Q: What does PBEsol give for orthorhombic S3 Se1 W2 (Imm2)?
A: The ΔEf is -0.62 eV atom⁻¹.

Q: What does HSE06 give for tetragonal Ag2 Nb3 (I4/mmm)?
A: The ΔEf is 0.12 eV atom⁻¹.

Task: estimate the r²SCAN result for triclinic C4 Ca2 N4 S3 Se1 (P1).
Answer: ΔEf -0.52 eV atom⁻¹

Task: estimate the BEEF-vdW result for monoclinic Al3 Ga1 (C2/m).
Answer: ΔEf 0.04 eV atom⁻¹